First-principles data

DFT-HSE06 gives Ca1 Hf1 N2 in No. 166 a BTE-calculated a-axis lattice thermal conductivity κ_L at T = 300 K at the HSE06 level of 17.64 W/m-K, a phononic thermal conductivity κ_ph parallel to the crystallographic b axis at 300 K from the BTE at the HSE06 level of 17.64 W/m-K, a c-axis lattice thermal conductivity at 300 K from the Boltzmann transport equation with HSE06 of 10.45 W/m-K, a Λ_50 at 300 K (phonon BTE, HSE06) of 29.8 nm, a direction-averaged LTC in the isotopically pure limit at 300 K (phonon BTE at the HSE06 level) of 15.58 W/m-K and a fractional four-phonon scattering rate Γ_4/Γ_tot of heat-carrying phonons at 300 K from the HSE06 Boltzmann transport equation (BTE) of 7.6 %.
DFT-r2SCAN gives an O7 Sc2 Sn2(101) slab in No. 14 a γ_surf of 1.11 J/m2.